DFT results

Q: What does r2SCAN+rVV10 give for the band of the symmetric C-H stretch of CH2 bonded to two C (mixed with the C-H stretch of CH2 bonded to two C; one mode per cell) at the reacting site after the step O-H* + Ir(MeCp)(chd) → O-Ir(chd)* + MeCpH (chd = 1,3-cyclohexadiene) on hydroxylated α-cristobalite SiO2(101) (single silanols, 4.9 OH/nm²) (in-plane cell area of 1.6 nm²) (remark: such values missed their lab check in r2SCAN+rVV10; the product may have lower forms)?
A: The harmonic frequency is 3001 cm-1, the anharmonic wavenumber estimated from a Morse potential is 2871 cm-1 and the harmonic vibrational frequency upon H-to-D isotopic substitution is 2187 cm-1.

Task: estimate the rev-vdW-DF2 result for the band of the rock of AsH2 bonded to Si (one mode per cell) at the reacting site after the step AsH3(g) → AsH2* + H* (at the two atoms of one dimer (bare Si and bare C)) on clean Si(001)-2×1 (2.4 nm² cell) (remark: the product may have lower forms).
Answer: harmonic frequency 610 cm-1